DFT results

At the r2SCAN meta-GGA level, Y2ZrO5 in Cmcm shows a calculated density of 4.63 g cm⁻³, an E_compound − E_competing phases of 49 meV/atom and an atomisation energy per atom of 7.32 eV/atom.

According to r2SCAN meta-GGA, intermetallic LaPd2In2 in P21/m, No. 11 has a calculated density of 8.40 g cm⁻³, an E_compound − E_competing phases of 28 meV/atom, an atomisation energy per atom of 4.16 eV/atom and a density of states at the Fermi level of 0.51 per eV per atom.

At the r2SCAN+rVV10 level, Sc5SnTe5 (scandium tin telluride) in C2/m, No. 12 shows a calculated density of 5.46 g cm⁻³, an E_compound − E_competing phases of 19 meV/atom, an atomisation energy per atom of 4.67 eV/atom and a density of states at the Fermi level of 0.26 per eV per atom.

According to r2SCAN meta-GGA, intermetallic Hf2Pt in I4/mmm, No. 139 has a calculated density of 15.89 g cm⁻³, an E_compound − E_competing phases of 44 meV/atom, an atomisation energy per atom of 6.94 eV/atom and a density of states at the Fermi level of 0.47 per eV per atom.

According to rev-vdW-DF2, Pr2CF2 in P-3m1, No. 164 has a calculated density of 6.38 g cm⁻³ and an E_compound − E_competing phases of 4 meV/atom.

According to HSE06+D3, SnTe2 (tin ditelluride) in P-3m1, No. 164 has a calculated density of 7.16 g cm⁻³ and an E_compound − E_competing phases of 53 meV/atom.

According to r2SCAN+rVV10, ZnInGaTe4 (zinc indium gallium telluride) in I-4, No. 82 has a calculated density of 5.70 g cm⁻³, an E_compound − E_competing phases of 3 meV/atom and an atomisation energy per atom of 2.94 eV/atom.

At the r2SCAN meta-GGA level, HfN (hafnium(III) nitride) in P63/mmc, No. 194 shows a calculated density of 13.75 g cm⁻³, an atomisation energy per atom of 7.49 eV/atom and a density of states at the Fermi level of 0.099 per eV per atom. As measured, HfN (Fm-3m) has a density of 14 g/cm³ and a cohesive energy of 371 kcal/mol.

According to r2SCAN+rVV10, In5Bi2Te (indium bismuth telluride) in I4/mcm, No. 140 (no spin) has a calculated density of 8.16 g cm⁻³, an atomisation energy per atom of 2.64 eV/atom and a density of states at the Fermi level of 0.48 per eV per atom.

According to r2SCAN+rVV10, La3In5O12 (lanthanum indium oxide) in Ia-3d, No. 230 has a calculated density of 6.64 g cm⁻³, an E_compound − E_competing phases of 58 meV/atom and an atomisation energy per atom of 5.57 eV/atom.

At the r2SCAN meta-GGA level, CsCl-type ScMg shows a calculated density of 2.47 g cm⁻³, an E_compound − E_competing phases of -3 meV/atom, an atomisation energy per atom of 2.91 eV/atom and a density of states at the Fermi level of 1.01 per eV per atom.

According to r2SCAN meta-GGA, Nb2Rh in P42/mnm has a calculated density of 9.65 g cm⁻³, an E_compound − E_competing phases of -5 meV/atom, an atomisation energy per atom of 6.47 eV/atom and a density of states at the Fermi level of 0.88 per eV per atom.

According to r2SCAN+U, SrCoRuO5 (strontium cobalt ruthenium oxide) in C2/c, No. 15 has a calculated density of 5.28 g cm⁻³ and an E_compound − E_competing phases of 38 meV/atom.

According to r2SCAN meta-GGA, Ag2SiO3 (silver metasilicate) in P212121, No. 19 has a calculated density of 6.01 g cm⁻³, an E_compound − E_competing phases of 13 meV/atom and an atomisation energy per atom of 4.71 eV/atom. In experiments on it, the density is 6070 kg/m³ (orthorhombic).

At the r2SCAN meta-GGA level, Zn3TeS2 in Imm2, No. 44 shows a calculated density of 4.82 g cm⁻³, an E_compound − E_competing phases of 45 meV/atom and an atomisation energy per atom of 2.90 eV/atom.

At the r2SCAN+rVV10 level, K2CuNbS4 (potassium copper niobium sulfide) in Fddd, No. 70 shows a calculated density of 2.94 g cm⁻³, an E_compound − E_competing phases of -5 meV/atom and an atomisation energy per atom of 4.36 eV/atom.